Calculated properties

* η-Fe$_5$Si$_3$, +2% biaxial strain in (0001), no Poisson relaxation: PBE average nearest-neighbor distance 2.351 Å, shortest Fe nearest-neighbour distance 2.340 Å, d$_{max}$ from Fe to its first coordination shell 2.898 Å
* InGa$_2$AlSe$_6$ (R3), +1.6% biaxial strain in (0001), no Poisson relaxation: PBEsol average nearest-neighbor distance 2.570 Å, shortest Se nearest-neighbour distance 2.549 Å, d$_{max}$ from Se to its first coordination shell 2.864 Å
* ScTaO$_4$ (P$\bar{4}$m2), in the unit cell of YTaO$_4$: r2SCAN average nearest-neighbor distance 2.033 Å, mean distance between the scandium site and the 4 closest atoms 2.081 Å
* BeSnO$_2$ (I$\bar{4}$2d), in the unit cell of BeZnO$_2$: PBEsol average nearest-neighbor distance 1.699 Å, mean distance between the tin site and the 4 closest atoms 2.201 Å
* Mg$_2$CdZnO$_4$ (P3m1), shear strain of +2.25% between the [1$\bar{1}$00] and [0001] directions: PBEsol average nearest-neighbor distance 1.992 Å, shortest Mg nearest-neighbour distance 1.963 Å, d$_{max}$ from Mg to its first coordination shell 2.000 Å
* TaNb$_2$WC$_2$ (P3m1), -3% biaxial strain in (0001), no Poisson relaxation: PBE average nearest-neighbor distance 2.140 Å, shortest W nearest-neighbour distance 2.110 Å, d$_{max}$ from W to its first coordination shell 2.110 Å
* NbPBr (P3m1), in the unit cell of NbAsBr: PBE+D3(BJ) average nearest-neighbor distance 2.554 Å, mean distance between the phosphorus site and the 3 closest atoms 2.463 Å
* HfCoGe$_2$Si$_2$ (R3m), -3% biaxial strain in (11$\bar{2}$0), no Poisson relaxation: PBE average nearest-neighbor distance 2.350 Å, shortest Si nearest-neighbour distance 2.196 Å, d$_{max}$ from Si to its first coordination shell 2.672 Å
* HfSnS4, sheet: PBE average nearest-neighbor distance 2.562 Å, thickness excluding van der Waals radii 2.927 Å, lattice parameter along the a axis 3.659 Å, b-axis length 6.433 Å, mean distance between the hafnium site and the 6 closest atoms 2.568 Å
* Hf2SrBaO6 (Pm), lattice parameters set to BaSrTi2O6 values: PBEsol average nearest-neighbor distance 2.127 Å, mean distance between the hafnium site and the 6 closest atoms 1.973 Å
* HfSiO4 (P4/mmm), on the lattice of HfVO4: r2SCAN average nearest-neighbor distance 2.090 Å, mean distance between the silicon site and the 8 closest atoms 2.076 Å
* BaCaCr$_2$O$_6$ (P4/mmm), -3% biaxial strain in (001), no Poisson relaxation: PBEsol (remark: not the ground state) average nearest-neighbor distance 2.006 Å, shortest Ca nearest-neighbour distance 2.575 Å, d$_{max}$ from Ca to its first coordination shell 2.626 Å
* MgGeSb$_2$ (R3m), in the unit cell of MgSnSb$_2$: PBEsol average nearest-neighbor distance 2.722 Å, mean distance between the germanium site and the 4 closest atoms 2.802 Å
* FePtPdNi (Pmmm), +2.4% biaxial strain in the (100) plane, other dimensions held: PBEsol average nearest-neighbor distance 2.652 Å, shortest Pd nearest-neighbour distance 2.652 Å, d$_{max}$ from Pd to its first coordination shell 2.750 Å
* fluorite-type CoSi$_2$ (Fm$\bar{3}$m), shear strain of +4.5% between the [001] and [110] directions: PBE average nearest-neighbor distance 2.301 Å, shortest Co nearest-neighbour distance 2.301 Å, d$_{max}$ from Co to its first coordination shell 2.339 Å
* HfTi$_3$Ge$_2$Si$_6$ (P2), +1.5% biaxial strain in (001), no Poisson relaxation: PBE average nearest-neighbor distance 2.610 Å, shortest Si nearest-neighbour distance 2.585 Å, d$_{max}$ from Si to its first coordination shell 3.373 Å